{"compound": "trigonal InAl2N3 (indium aluminum nitride)", "space_group": "P3m1", "system": "(11-20) facet, 9.8 Å film", "method": "HSE06@PBE", "ionisation energy [eV]": 6.0}
{"compound": "tetragonal HfO2 (hafnium oxide)", "space_group": "P42/nmc", "system": "(100) facet, 7.1 Å film", "method": "GGA-PBEsol", "ionisation energy [eV]": 5.9}
{"compound": "InGaSb2", "space_group": "P3m1", "system": "(11-20) surface, 6.8 Å film", "method": "GGA-PBE", "ionisation energy [eV]": 4.9}
{"compound": "rhombohedral SrZrO2 (strontium zirconium oxide)", "space_group": "R3m", "system": "(11-20) facet, 5.5 Å film", "method": "DFT-LDA", "ionisation energy [eV]": 2.2}